First-principles data

With r²SCAN+rVV10, we obtain for the reaction GaMe3 → GaMe2* + Me* (dissociative adsorption) on Al(111) surface, no adsorbates or surface termination groups (cell cross-section 1.10 nm² parallel to the surface) a d(Ga–C) at the TS (bond cleaved) of 2.62 Å and a lower bound on the imaginary vibrational wavenumber of the transition state of 102 cm^-1.